Simulation summary

We ran DFT (LDA) on Ag2Co2Cu3 [R3m, rhombohedral] and found that its N(E) within ~0.2 eV of EF is 0.828 states/eV per atom, its electron spin polarization in an energy window around EF is -61.28 % and its maximum local spin moment is 1.559 μB.

We ran DFT-PBEsol on CoPd4Zn [P4/mmm, tetragonal] (at 12 GPa) and found that its net spin moment is 0.45 μB/atom.

We ran HSE06+D3(BJ) on C51H33Cl3O4S4 [P1, triclinic] (at 2 GPa) (remark: doubtful: the cell isn't fully relaxed) and found that its calculated lowest direct band-gap energy E_dir is 3.405 eV and its direction-averaged hole mass mh (harmonic mean) is 3.664 m_0.

When Cu3NiRu [Imm2, orthorhombic] is calculated with PET-MAD-S 1.6 (machine-learned potential), the average volume per atom is 11.7 Å^3/atom.